Simulation summary

crystal; space group; system; method; remark; result
HfTiSi4; F222; -; rVV10; doubtful: it includes the strain energy of another functional's geometry; ΔHf -0.36 eV/atom
SrRh6Sn3As; P-6m2; neutral Rh vacancy (V_Rh) (11-fold site), 33-atom supercell; r²SCAN; -; "mean outward displacement of first-shell atoms from the defect site -0.027 Å; displacement d_max of the most displaced host atom 0.068 Å"
Y8C3N; R-3m; Hf substituting for Y (next to 2 C and 1 N), 12.5% Hf; r²SCAN+SOC; -; density of states within about 0.4 eV of the Fermi energy 0.717 states/eV per atom
lithium niobite (LiNbO2); R3m; (11-20) face, 7.2 Å thick; HISS+SOC; -; computed energy gap 1.21 eV
GaAlSeS; P3m1; 2D form, N = 2 layers; HSE06+D3; -; cleavage energy Ecl 0.21 J/m²
K2ZnSi2O6; C2221; P substitutional on O (P_O) (site 4 of 4), 1/24 substitution; GGA-PBEsol; -; energy of substitution 5.75 eV
Mg3Y3PtCuAl; P3; -; GGA-PBEsol; -; density of states within about 0.4 eV of the Fermi energy 0.705 states/eV per atom
Cs2Li3I5; C2/m; Te substitutional on I (Te_I) (3-fold site), 6.67% Te doping; r²SCAN+D4; -; "computed widest band gap in the vicinity of the Fermi level 3.070 eV; computed highest occupied to lowest unoccupied eigenvalue gap 0.956 eV"
NbSe2I2; C2/m; 2D form, 1 layer thick; PET-OMAD-S+D3(BJ) (machine-learned potential); -; ΔHf -0.64 eV/atom
Heusler TiCo2Ge (110); -; 8.2 Å thick; GGA-PBEsol; -; work function 4.34 eV
Rh6CuAl5; C2/m; neutral antisite Rh on the Al sublattice (Rh_Al) (site 1 of 3), 36-atom cell, chemical potentials of the pure elements; HSE; doubtful: it includes the strain energy of another functional's geometry; defect formation enthalpy ΔHf 3.73 eV
InGaTe3 (001); P21/c; 11.0 Å thick; HSE; -; "avg. NN distance rNN 2.620 Å; vertical distance between the film's topmost and bottommost nuclei 10.05 Å; minimum atomic pair distance r_min 2.508 Å"
Mg2Cd2S3Se; Cmmm; neutral Cd-on-Mg antisite, 32-atom cell, from the pure elements; r²SCAN; -; defect formation enthalpy ΔHf 1.75 eV
β-zirconium monosilicide; -; Au substitutional on Si (Au_Si), 1/12 substitution; LDA; -; density of states within about 0.4 eV of the Fermi energy 0.418 states/eV per atom
CrPd5Te; P4/mmm; neutral antisite Pd on the Te sublattice (Pd_Te), 28-atom cell, chemical potentials of the pure elements; r²SCAN+rVV10; "not the ground state; doubtful: it includes the strain energy of another functional's geometry"; defect formation enthalpy ΔHf 1.78 eV
Sc4Ni2GaGe4; C2/m; (110) surface, 7.6 Å film; HSE; -; computed energy gap 0.00 eV